We ran r²SCAN on the (130) surface of Bi2MoO6 in Cmce and found that its ionization potential (IP) is 6.97 eV.